DFT results

With r²SCAN+rVV10, we obtain for a ferroelectric Pca2_1 Hf0.5Zr0.5O2(111) film sandwiched between Ru(0001) electrodes under short-circuit conditions (6 cation planes thick, ordered alloy, hcp Ru strained to fit the film, abrupt single-domain model, polarization counted from cubic fluorite, with 1/2 O added and 1/2 H added for each outermost cation at its top interface, polarized toward the top interface, at the interface that the polarization points away from) (remark: not checked against measurements; the film became distorted at an interface) a number of contacts per unit area between film O and electrode Ru atoms of 11.0 per nm², a minimum d(O–Ru) across the interface (film O, electrode Ru) of 1.97 Å, an average O(film)–Ru(electrode) bond length of 2.17 Å, a number of contacts per unit area between film Zr and electrode Ru atoms of 17.7 per nm², a minimum d(Zr–Ru) across the interface (film Zr, electrode Ru) of 3.00 Å and an average Zr(film)–Ru(electrode) bond length of 3.47 Å.